According to r²SCAN, tetragonal BaZn2AlSn (space group I4mm) has a mean interband ε″ (800–2500 nm) of 24.
According to r²SCAN, Hf2PbC MAX phase has a mean interband ε″ (800–2500 nm) of 24.
At the r²SCAN level, monoclinic Ti3C2O (space group C2/m) shows a mean interband ε″ (800–2500 nm) of 25.
According to r²SCAN, hexagonal MgRu6As4 (space group P-6m2) has a mean interband ε″ (800–2500 nm) of 40.
According to r²SCAN, cubic ScPdCuZn (space group F-43m) has a mean interband ε″ (800–2500 nm) of 35.
At the r²SCAN level, rhombohedral Ti3Rh4Zn (space group R-3m) shows a mean interband ε″ (800–2500 nm) of 24.
According to r²SCAN, orthorhombic ZrPt6Cu5 (space group Cmmm) has a mean interband ε″ (800–2500 nm) of 40.
According to r²SCAN, orthorhombic LaYRhPt (space group Amm2) has a mean interband ε″ (800–2500 nm) of 27.
According to r²SCAN, tetragonal ZrNi2In5 (space group I4/mmm) has a mean interband ε″ (800–2500 nm) of 28.
According to r²SCAN, tetragonal Mg2TiRh4Ge (space group P4/mmm) has a mean interband ε″ (800–2500 nm) of 24.
At the r²SCAN level, Sc2Fe3Co (space group R-3m) shows a mean interband ε″ (800–2500 nm) of 40.
According to r²SCAN, orthorhombic Zr2Bi (space group Cmcm) has a mean interband ε″ (800–2500 nm) of 33.
According to r²SCAN, Sc3OsAl3Si2 (space group P-62m) has a mean interband ε″ (800–2500 nm) of 21.
According to r2SCAN+rVV10, hexagonal CaZn3Sb3 (space group P63/m) has a mean interband ε″ (800–2500 nm) of 9.0.
At the r²SCAN level, SrAlSn3 (space group I4mm) shows a mean interband ε″ (800–2500 nm) of 14.
According to r²SCAN, tetragonal Rh2TaIn (space group I4/mmm) has a mean interband ε″ (800–2500 nm) of 24.
According to r²SCAN, orthorhombic Ta2Rh3Pt3 (space group Pmmm) has a mean interband ε″ (800–2500 nm) of 35.
At the r²SCAN level, rhombohedral Y2InN (space group R-3m) shows a mean interband ε″ (800–2500 nm) of 14.
According to r²SCAN, Au5Zn3 (space group P4/mmm) has a mean interband ε″ (800–2500 nm) of 34.
At the r²SCAN level, monoclinic Ca2Ge2Si (space group C2/m) shows a mean interband ε″ (800–2500 nm) of 20.
At the r²SCAN level, orthorhombic TiS (space group Pnma) shows a mean interband ε″ (800–2500 nm) of 35.
According to r²SCAN, orthorhombic Ni5ZnAl6 (space group Cmmm) has a mean interband ε″ (800–2500 nm) of 15.
According to r²SCAN, ScHfIn (space group I4mm) has a mean interband ε″ (800–2500 nm) of 26.
According to r²SCAN, YPdSn2 (space group P4/nmm) has a mean interband ε″ (800–2500 nm) of 17.